{"compound": "Ag5 Ga3", "space_group": "Immm, no. 71", "method": "r²SCAN", "absorption of a small sphere in water (400 to 700 nm) [μm²/μm³]": 12, "absorption of a small sphere in water (700 to 1350 nm) [μm²/μm³]": 2.7}
{"compound": "Ca1 Po4 Sc2", "space_group": "P2/m, no. 10", "method": "r2SCAN+rVV10", "states at Fermi level with spin-orbit coupling [per eV per atom]": 0.09}
{"compound": "In1 Li4 S8 Sc3", "space_group": "R-3m, no. 166", "method": "r2SCAN + spin-orbit coupling", "valence split off energy [eV]": 0.098, "valence spin splitting [meV]": 0.00, "valence spin splitting coefficient α [eV Å]": 0.00, "conduction spin splitting [meV]": 0.00, "conduction spin splitting coefficient α [eV Å]": 0.00}
{"compound": "Al1 As1 S3", "space_group": "C2/m, no. 12", "method": "r2SCAN+rVV10", "mean Bader charge (Al) [e]": 2.35, "mean Bader charge (As) [e]": 0.81, "mean Bader charge (S) [e]": -1.05}